Computed values

Hf₆PdCu [C2/m], Ag at the Cu position, 1 in 4
functional: BEEF-vdW
D(E) averaged from about 0.4 eV below to about 0.4 eV above EF: 0.889 states/eV per atom

Zr₆RhSb₂ [P31m], neutral Rh self-interstitial, 27-atom cell
functional: GGA-PBEsol
D(E) averaged from about 0.4 eV below to about 0.4 eV above EF: 0.770 states/eV per atom

D88 Zr₅Si₃, Bi at the Zr position (8-fold site), 3.33% Bi
functional: vdW-DF3-opt1
D(E) averaged from about 0.4 eV below to about 0.4 eV above EF: 0.586 states/eV per atom

Fe3C-type Pt₃Si
functional: AM05
D(E) averaged from about 0.4 eV below to about 0.4 eV above EF: 0.330 states/eV per atom